First-principles data

(101) surface of α-cristobalite SiO2 with 4.9 Q³ silanols/nm², band of the bend of OH bonded to Si (mixed with the Si-O stretch of OH bonded to Si; motion of the slab's own bonds; the higher in wavenumber of 2 such; 2 modes per cell) at the reacting site before the step O-SiMe3* + Sn(NMe2)4 → O-Sn(NMe2)3* + SiMe3(NMe2) (earlier: SiMe3(NMe2) binds at O-H and loses NMe2 as HNMe2), 1.6 nm² cell / r2SCAN+rVV10 / contrib. of named motion to band 54 %